Simulation summary

* tetragonal (P42/nmc) HfO2 with Sm on 6.25% of the cation sites and compensating vacancies on 1.56% of the O sites, stress-free, one quasi-random Hf30Sm2O63 cell: r2SCAN (remark: the same calculation in r2SCAN+rVV10 missed its lab check; the tetragonal cell is distorted, and is tetragonal only on average) energy difference from the polar Pca2_1 phase, E − E(Pca2_1) 41.9 meV per formula unit
* tetragonal (P42/nmc) Hf0.5Zr0.5O2 with Y on 6.25% of the cation sites, compensating vacancies on 1.56% of the O sites and uncompensated vacancies on 1.56% of the O sites, stress-free, one quasi-random Hf15Zr15Y2O62 cell: LDA (remark: the same calculation in r2SCAN+rVV10 missed its lab check) energy difference from the polar Pca2_1 phase, E − E(Pca2_1) -3.6 meV per formula unit
* (Gd,Ga):ZrO2, tetragonal P42/nmc, 3.12% Gd plus 3.12% Ga cation-site substitution with compensating vacancies on 1.56% of O sites, stress-free, one quasi-random Zr30GdGaO63 cell: r2SCAN (remark: the same calculation in r2SCAN+rVV10 missed its lab check) energy difference from the polar Pca2_1 phase, E − E(Pca2_1) -4.0 meV per formula unit
* antipolar o-HfO2 (Pbca) with 18.8% Dy cation substitution compensated by 4.69% vacancies on the O sublattice, stress-free, one quasi-random Hf26Dy6O61 cell: PBEsol (remark: not checked against measurements; the polar phase is strongly distorted; a more distorted form of the stress-free antipolar phase is lower) energy difference from the polar Pca2_1 phase, E − E(Pca2_1) 4.2 meV per formula unit
* monoclinic (P21/c) ZrO2 with Si on 3.12% of the cation sites, stress-free, one quasi-random Zr31SiO64 cell: r2SCAN (remark: not checked against measurements) energy difference from the polar Pca2_1 phase, E − E(Pca2_1) -47.7 meV per formula unit
* P42/nmc tetragonal HfO2, Be on 9.38% of cation sites, compensating O vacancies on 4.69% of O sites, stress-free, one quasi-random Hf29Be3O61 cell: r2SCAN+rVV10 (remark: this method missed its lab check; the polar phase is strongly distorted; a more distorted form of the stress-free polar phase is lower; the tetragonal cell is distorted, and is tetragonal only on average) energy difference from the polar Pca2_1 phase, E − E(Pca2_1) -79.5 meV per formula unit
* monoclinic P21/c HfO2 with 3.12% cation-site Sr doping and 1.56% of O sites vacant for charge compensation, stress-free, one quasi-random Hf31SrO63 cell: PBEsol (remark: not checked against measurements) energy difference from the polar Pca2_1 phase, E − E(Pca2_1) -47.4 meV per formula unit
* tetragonal (P42/nmc) HfO2 with Y on 3.12% of the cation sites and Nb on 3.12% of the cation sites, stress-free, one quasi-random Hf30YNbO64 cell: HSE06 on r2SCAN+rVV10 geometries (remark: the same calculation in r2SCAN+rVV10 missed its lab check) energy difference from the polar Pca2_1 phase, E − E(Pca2_1) 63.7 meV per formula unit
* non-polar orthorhombic (Pbcn) HfO2 with Ga on 18.8% of the cation sites and compensating vacancies on 4.69% of the O sites, stress-free, one quasi-random Hf26Ga6O61 cell: HSE06 on r2SCAN+rVV10 geometries (remark: not checked against measurements) energy difference from the polar Pca2_1 phase, E − E(Pca2_1) -31.2 meV per formula unit
* Y-Ta co-doped Pbcn HfO2 (12.5 cat.% Y, 12.5 cat.% Ta), stress-free, one quasi-random Hf24Y4Ta4O64 cell: HSE06 on r2SCAN+rVV10 geometries (remark: not checked against measurements) energy difference from the polar Pca2_1 phase, E − E(Pca2_1) -21.1 meV per formula unit
* (Y,Ti):Hf0.5Zr0.5O2, tetragonal P42/nmc, 6.25% Y plus 3.12% Ti cation-site substitution with compensating vacancies on 1.56% of O sites, stress-free, one quasi-random Zr15Hf14Y2TiO63 cell: PBEsol (remark: the same calculation in r2SCAN+rVV10 missed its lab check) energy difference from the polar Pca2_1 phase, E − E(Pca2_1) 6.5 meV per formula unit
* Gd,Ti-codoped m-ZrO2 (P21/c), 6.25% Gd and 3.12% Ti per cation site, compensating V_O on 1.56% of O sites, stress-free, one quasi-random Zr29Gd2TiO63 cell: r2SCAN+rVV10 (remark: not checked against measurements) energy difference from the polar Pca2_1 phase, E − E(Pca2_1) -29.2 meV per formula unit
* centrosymmetric orthorhombic (Pbcn) HfO2 with In dopants on 12.5% of the metal sites and dopant-compensating vacancies on 3.12% of the O sites, stress-free, one quasi-random Hf28In4O62 cell: r2SCAN (remark: not checked against measurements) energy difference from the polar Pca2_1 phase, E − E(Pca2_1) 35.6 meV per formula unit
* tetragonal (P42/nmc) Hf0.5Zr0.5O2 doped with Si on 3.12% of the cation sites, plus uncompensated vacancies on 1.56% of the O sites, stress-free, one quasi-random Zr16Hf15SiO63 cell: r2SCAN (remark: the same calculation in r2SCAN+rVV10 missed its lab check) energy difference from the polar Pca2_1 phase, E − E(Pca2_1) 13.5 meV per formula unit
* monoclinic (P21/c) ZrO2 with Lu on 3.12% of the cation sites and Ta on 3.12% of the cation sites, stress-free, one quasi-random Zr30LuTaO64 cell: r2SCAN+rVV10 (remark: not checked against measurements) energy difference from the polar Pca2_1 phase, E − E(Pca2_1) -33.0 meV per formula unit
* Ca-doped m-HfO2 (space group P21/c), 3.12 cat.% Ca, with 1.56% compensating and 1.56% uncompensated vacancies on the O sites, stress-free, one quasi-random Hf31CaO62 cell: HSE06 on r2SCAN+rVV10 geometries (remark: not checked against measurements) energy difference from the polar Pca2_1 phase, E − E(Pca2_1) -57.7 meV per formula unit
* antipolar o-Hf0.5Zr0.5O2 (Pbca) with uncompensated V_O on 3.12% of O sites, stress-free, one quasi-random Hf16Zr16O62 cell: HSE06 on r2SCAN+rVV10 geometries (remark: not checked against measurements) energy difference from the polar Pca2_1 phase, E − E(Pca2_1) -12.9 meV per formula unit
* Hf0.5Zr0.5O2 in the centrosymmetric orthorhombic Pbcn structure with gadolinium substituting for 3.12% of the cations and fluorine for 1.56% of the anions, stress-free, one quasi-random Zr16Hf15GdO63F cell: PBEsol (remark: not checked against measurements) energy difference from the polar Pca2_1 phase, E − E(Pca2_1) 89.0 meV per formula unit
* P42/nmc tetragonal Hf0.5Zr0.5O2, Dy on 18.8% of cation sites, compensating O vacancies on 4.69% of O sites, stress-free, one quasi-random Hf13Zr13Dy6O61 cell: r2SCAN (remark: the same calculation in r2SCAN+rVV10 missed its lab check; the polar phase is strongly distorted; a more distorted form of the stress-free polar phase is lower; the tetragonal cell is distorted, and is tetragonal only on average; nearer to cubic than to tetragonal) energy difference from the polar Pca2_1 phase, E − E(Pca2_1) -67.3 meV per formula unit
* Zr-doped t-HfO2 (P42/nmc) at 25% of cation sites, with dopants filling successive neighbouring cation planes perpendicular to the polar-phase b axis, stress-free, Hf24Zr8O64 cell: r2SCAN+rVV10 (remark: this method missed its lab check) energy difference from the polar Pca2_1 phase, E − E(Pca2_1) 67.7 meV per formula unit
* antipolar orthorhombic (Pbca) HfO2 with V on 6.25% of the cation sites and N on 3.12% of the anion sites, stress-free, one quasi-random Hf30V2O62N2 cell: PBEsol (remark: not checked against measurements) energy difference from the polar Pca2_1 phase, E − E(Pca2_1) -10.0 meV per formula unit
* antipolar Pbca Hf0.5Zr0.5O2 co-doped with 12.5% Al and 6.25% Ti on the cation sublattice and charge-compensated by 3.12% vacancies on the O sublattice, stress-free, one quasi-random Hf13Zr13Al4Ti2O62 cell: LDA (remark: not checked against measurements; a more distorted form of the stress-free polar phase is lower) energy difference from the polar Pca2_1 phase, E − E(Pca2_1) 1.8 meV per formula unit
* Ce:ZrO2 in the monoclinic P21/c structure at 6.25% cation substitution, the dopants filling consecutive adjacent cation planes normal to the polar phase's c axis, stress-free, Zr30Ce2O64 cell: PBEsol (remark: not checked against measurements) energy difference from the polar Pca2_1 phase, E − E(Pca2_1) -37.8 meV per formula unit
* P42/nmc-phase ZrO2 with 12.5% V cation substitution compensated by vacancies on 3.12% of the cation sites, stress-free, one quasi-random Zr27V4O64 cell: r2SCAN (remark: the same calculation in r2SCAN+rVV10 missed its lab check; the tetragonal cell is distorted, and is tetragonal only on average) energy difference from the polar Pca2_1 phase, E − E(Pca2_1) -28.3 meV per formula unit